Simulation summary

LC-ωPBE-D3(BJ)/SMD//B3LYP-D4 run on rupture of the silicon–oxygen bond of the low-k organosilicate model compound Si(CH3)(OH)2-OSi(OH)3 by the H2F3⁻ anion in an aqueous medium, 3 additional explicit water molecules, 1 M etchant, associative mechanism (remark: this method missed its lab check) finished: Gibbs energy barrier at 25 °C (largest rise from the reactants or any minimum reached first) = 67.1 kJ/mol, log10 of the Eyring rate per bond in s⁻¹ (25 °C, 1 mol/L of etchant) = 1.0
ωB97M-V/C-PCM//B3LYP-D4 run on the aqueous oxidation of the Ge-H bond of Ge(SiH3)3-H (a cluster model of SiGe) by H2SO5, 3 further explicit waters, etchant at 1 mol/L, its parts already together, one-step oxidation (remark: this method missed its lab check; B3LYP-D4 and ωB97M-V disagree, so the saddle may be misplaced; probably too high, as this functional overestimates saddles with a long O-O bond; ωB97M-V's barriers for Ge and SiGe are far above those from measured etch rates) finished: Gibbs energy barrier at 25 °C (largest rise from the reactants or any minimum reached first) = 137.4 kJ/mol, log10 of the Eyring rate per bond in s⁻¹ (25 °C, 1 mol/L of preassociated etchant) = -11.3
r²SCAN-D4/SMD//B3LYP-D4 run on the aqueous cleavage of the Si-N bond of Si(NH2)2(OH)-NHSiH3 (a cluster model of silicon nitride) by F⁻, no further explicit waters, etchant at 1 mol/L, associative path (remark: this method missed its lab check; with so few waters the barrier may be far off; ωB97M-V's Si-N barriers are far below those from measured etch rates) finished: Gibbs energy barrier at 25 °C (largest rise from the reactants or any minimum reached first) = 65.3 kJ/mol, log10 of the Eyring rate per bond in s⁻¹ (25 °C, 1 mol/L of etchant) = 1.3
ωB97M-V/SMD//B3LYP-D4 run on aqueous cleavage of the Si-O bond of Si(OH)3-OC(O)CH3 (a cluster model of deposited SiO2) by acid hydrolysis with H3O⁺, 3 additional explicit water molecules, 1 M etchant, associative mechanism (remark: this method missed its lab check; probably too high, as the hydronium must stay beside the bond) finished: Gibbs energy barrier at 25 °C (largest rise from the reactants or any minimum reached first) = 59.9 kJ/mol, log10 of the Eyring rate per bond in s⁻¹ (25 °C, 1 mol/L of etchant) = 2.3, log10 of the second-order Eyring rate constant per bond in L mol⁻¹ s⁻¹ (25 °C, dilute limit) = 2.3
LC-ωPBE-D3(BJ)/SMD//B3LYP-D4 run on the aqueous cleavage of the Si-O bond of SiF3-OSi(OH)3 (a cluster model of SiO2) by HO2⁻ (keeping its O-O bond), 3 further explicit waters, etchant at 1 mol/L, associative path (remark: this method missed its lab check) finished: Gibbs energy barrier at 25 °C (largest rise from the reactants or any minimum reached first) = 42.9 kJ/mol, log10 of the Eyring rate per bond in s⁻¹ (25 °C, 1 mol/L of etchant) = 5.3
r²SCAN-D4/SMD//B3LYP-D4 run on oxidative attack of aqueous H2O2, together with HF, on the Si–Ge bond of the SiGe model cluster SiH(GeH3)2-GeH3, 3 more explicit waters, c(etchant) = 1 mol/L, etchant preassembled, oxidation in multiple steps (remark: this method missed its lab check; ωB97M-V's barriers for Ge and SiGe are far above those from measured etch rates) finished: Gibbs energy barrier at 25 °C (largest rise from the reactants or any minimum reached first) = 110.6 kJ/mol, log10 of the Eyring rate per bond in s⁻¹ (25 °C, 1 mol/L of preassociated etchant) = -6.6
r²SCAN-D4/SMD//B3LYP-D4 run on the aqueous cleavage of the Si-O bond of Si(CH3)F2-OSiH3 (a cluster model of a low-k organosilicate) by water, 3 further explicit waters, in pure water, an alternative to the lowest path found, associative path (remark: this method missed its lab check) finished: Gibbs energy barrier at 25 °C (largest rise from the reactants or any minimum reached first) = 62.8 kJ/mol
ωB97M-V/SMD//B3LYP-D4 run on aqueous Zr(OH)3-OZr(OH)3 + OH⁻ reaction (Zr–O cleavage, ZrO2 cluster model), +1 explicit H2O, [etchant] = 1 M, hydrolytic route (remark: this method missed its lab check; the metal has fewer neighbors than in many solids, so may react far more easily than its film; the metal may hold too few waters; with so few waters the barrier may be far off; ωB97M-V's barriers on metals are below measured ones; forms with a further bridge, which can be much lower, were left out) finished: Gibbs energy barrier at 25 °C (largest rise from the reactants or any minimum reached first) = 56.5 kJ/mol, log10 of the Eyring rate per bond in s⁻¹ (25 °C, 1 mol/L of etchant) = 2.9
r²SCAN-D4/SMD//B3LYP-D4 run on acid hydrolysis of the Sn–O bond in the SnO2 cluster model Sn(OH)F2-OSn(OH)3 by aqueous H3O⁺, hydrolytic pathway, 1 M etchant, 3 added explicit waters (remark: this method missed its lab check; the metal has fewer neighbors than in many solids, so may react far more easily than its film; the metal may hold too few waters; ωB97M-V's barriers on metals are below measured ones; forms with a further bridge, which can be much lower, were left out) finished: Gibbs energy barrier at 25 °C (largest rise from the reactants or any minimum reached first) = 62.6 kJ/mol, log10 of the Eyring rate per bond in s⁻¹ (25 °C, 1 mol/L of etchant) = 1.8
LC-ωPBE-D3(BJ)/SMD//B3LYP-D4 run on H3PO4-mediated Hf–O bond scission in the HfO2 model cluster Hf(OH)F2-OHf(OH)3 in water, with 3 extra explicit water molecules and 1 M etchant, route where the new group first attaches to the metal (remark: this method missed its lab check; the metal has fewer neighbors than in many solids, so may react far more easily than its film; the metal may hold too few waters; ωB97M-V's barriers on metals are below measured ones; forms with a further bridge, which can be much lower, were left out) finished: Gibbs energy barrier at 25 °C (largest rise from the reactants or any minimum reached first, even off the path) = 53.3 kJ/mol, log10 of the Eyring rate per bond in s⁻¹ (25 °C, 1 mol/L of etchant) = 3.4
r²SCAN-D4/SMD//B3LYP-D4 run on aqueous germanium–germanium bond oxidation in the GeH(OH)2–GeH3 cluster model of Ge with ClO⁻ as the oxidant, 3 additional explicit water molecules, 1 M etchant, stepwise oxidation (remark: this method missed its lab check; only the oxidant's O transfer was searched, and its Cl transfer may be much faster; ωB97M-V's barriers for Ge and SiGe are far above those from measured etch rates) finished: Gibbs energy barrier at 25 °C (largest rise from the reactants or any minimum reached first) = 40.9 kJ/mol, log10 of the Eyring rate per bond in s⁻¹ (25 °C, 1 mol/L of etchant) = 5.6
ωB97M-V/SMD//B3LYP-D4 run on aqueous oxidation of the Si-Sb bond of SiF3-SbH2 (a cluster model of antimony-doped silicon) by H2O2, 3 additional explicit water molecules, 1 M etchant, stepwise oxidation (remark: this method missed its lab check) finished: Gibbs energy barrier at 25 °C (largest rise from the reactants or any minimum reached first) = 60.1 kJ/mol, log10 of the Eyring rate per bond in s⁻¹ (25 °C, 1 mol/L of etchant) = 2.3, log10 of the second-order Eyring rate constant per bond in L mol⁻¹ s⁻¹ (25 °C, dilute limit) = 2.3
r²SCAN-D4/SMD//B3LYP-D4 run on wet hydrolysis step breaking the Si–C bond of SiF3–CH2NH2, a low-k film cluster model with or without prior plasma exposure, associative pathway in pure water, 3 extra explicit H2O (remark: this method missed its lab check) finished: Gibbs energy barrier at 25 °C (largest rise from the reactants or any minimum reached first) = 123.9 kJ/mol, log10 of the Eyring rate per bond in s⁻¹ (25 °C, in pure water) = -8.9
r²SCAN-D4/SMD//B3LYP-D4 run on OH⁻/N(CH3)4⁺ etching of the Ge-H bond of the GeH(SiH3)2-H cluster (model for SiGe) in water, 3 additional explicit water molecules, 1 M preassociated etchant, direct pathway without an adduct, not the lowest pathway found (remark: this method missed its lab check; ωB97M-V's barriers for Ge and SiGe are far above those from measured etch rates) finished: Gibbs energy barrier at 25 °C (largest rise from the reactants or any minimum reached first) = 115.1 kJ/mol
ωB97M-V/C-PCM//B3LYP-D4 run on aqueous oxidation of the Ge-Ge bond of GeH-Ge at a corner of a ten-atom cage cut from germanium and capped with H, as on a (111) face (a cluster model of germanium) by HO2⁻, 3 additional explicit water molecules, 1 M etchant, stepwise oxidation (remark: this method missed its lab check; ωB97M-V's barriers for Ge and SiGe are far above those from measured etch rates) finished: Gibbs energy barrier at 25 °C (largest rise from the reactants or any minimum reached first) = 107.9 kJ/mol, log10 of the Eyring rate per bond in s⁻¹ (25 °C, 1 mol/L of etchant) = -6.1
r²SCAN-D4/SMD//B3LYP-D4 run on the aqueous cleavage of the Hf-N bond of HfF3-NH2 (a cluster model of the oxidised surface of a nitride of Hf) by acid hydrolysis with H3O⁺, 3 further explicit waters, etchant at 1 mol/L, hydrolysis (remark: this method missed its lab check; the metal has fewer neighbors than in many solids, so may react far more easily than its film; the metal may hold too few waters; ωB97M-V's barriers on metals are below measured ones) finished: Gibbs energy barrier at 25 °C (largest rise from the reactants or any minimum reached first) = 45.4 kJ/mol, log10 of the Eyring rate per bond in s⁻¹ (25 °C, 1 mol/L of etchant) = 4.8